Computed values

LDA predicts that Nb₃Te₂ (I4/mmm, no. 139) has a volume per atom of 21.4 Å^3/atom.

r2SCAN predicts that ZrSbSe (Immm, no. 71) has an energy cost of the most favourable interchange of two atoms of different species of 3.15 eV.

r2SCAN gives the (3 1 2̄) facet of HfTi₃N (C2/m, no. 12) (remark: on (31−2), with the saddle 0.84 eV below the gas) a r2SCAN activation energy for H₂O dissociation from the gas phase of 0.00 eV.

r2SCAN predicts that HfCu₄Au (F4̄3m, no. 216) has a surface energy of the most stable facet and termination of 1.74 J m⁻² and a work function ϕ of the energetically favoured termination of the easiest-to-form crystal face of 4.21 eV.

r²SCAN+rVV10 gives the (1 1 0) facet of Ba₃ZnON₂ (P4/mmm, no. 123) a specific surface energy of 0.51 J m⁻².

r2SCAN predicts that the (011̄8) facet of Ti₄C₃N (R3̄m, no. 166) has an adsorption energy E_ads of F at the r2SCAN level of -1.113 eV.

the study of a molecule's splitting in DFT (r²SCAN, on a path from the gas that only a learned potential relaxed) gives the (101̄1) facet of LaCo₂ (P6/mmm, no. 191) (remark: on (10−11)) a r2SCAN activation energy for H₂ dissociation from the gas phase of 0 eV.

r2SCAN predicts that CaLaMgNbO₆ (Pc, no. 7) (without spin polarization) has an E_f of -3.32 eV/atom.

r2SCAN gives HfCoGe2 (Pbam) a maximum local magnetic moment of 1.04 μ_B, a spontaneous magnetization of 0.00 T, a Fermi-level spin polarization magnitude of 0.00 % and a ferromagnetic stabilization energy relative to the lowest competing magnetic order of -7 meV per magnetic atom.

r2SCAN predicts that the (1 0 1) facet of LaPdSb₂ (P4/nmm, no. 129) has a specific surface energy of 0.73 J m⁻².

r2SCAN predicts that SrPdGa₂ (Cmcm, no. 63) has a volume per atom of 21.8 Å^3/atom.

r²SCAN+rVV10 gives CdAlSbTe (R3m, no. 160) a volume per atom of 31.7 Å^3/atom.

r²SCAN+U predicts that a neutral Mo vacancy in Y₅Mo₂O₁₂ (C2, no. 5) has a change in net spin moment caused by a single vacancy of -2 μ_B.

r2SCAN gives LuRh₄B₄ (P4₂/nmc, no. 137) an E_f of -0.62 eV/atom.

r2SCAN predicts that LaSi₃N₅ (P2₁2₁2₁, no. 19) has an ion-clamped dielectric constant (r²SCAN) of 4.98.

r2SCAN gives Ni2TiO4 (Fd-3m) (species: O2) a ΔE for O₂ release of 4.67 eV per molecule and a first-stage gravimetric O₂ release capacity of 7.0 %.

r2SCAN predicts that the (1 1 0) facet of Ba₇In₃O₂ (Cmmm, no. 65) has an electron work function of 2.08 eV.

r2SCAN predicts that ErTiO₃Br (C2/m, no. 12) has an E_f of -3.31 eV/atom.

HSE06 predicts that calcium ferrite-type strontium indate (carriers: electrons) has a me* (HSE06, lightest direction) of 0.26 m₀, a largest principal electron effective mass (HSE06) of 0.30 m₀, an assured HSE06 electron DOS effective mass of 0.27 m₀, an electron complexity factor (HSE06) of 1, an assured electron complexity factor (HSE06) of 1 and a minimum vertical separation between the two lowest conduction bands near the CBM (HSE06) of 1.67 eV.

r²SCANh gives La₁₂Bi₃PaO₂₈ (C2/m, no. 12) a theoretical band-gap energy (incl. SOC) of 2.99 eV, a density of 7.01 g/cm^3 and an E_compound − E_competing phases of 2 meV atom⁻¹.

r2SCAN predicts that the (0 0 1) facet of ordered chalcopyrite zinc tin phosphide (remark: may be polar) has a specific surface energy of 1.06 J m⁻².

r2SCAN predicts that Mn₂B₃ (Cmcm, no. 63) (without spin polarization) has an E_f of -0.11 eV/atom.

r2SCAN gives CdAl₄As₄Se (R3m, no. 160) a density of 4.18 g/cm^3, an E_compound − E_competing phases of 11 meV atom⁻¹ and a cohesive energy (E_coh) of 3.59 eV/atom.

r2SCAN gives Mn3Ir (P63/mmc) a bulk modulus B of 136 GPa.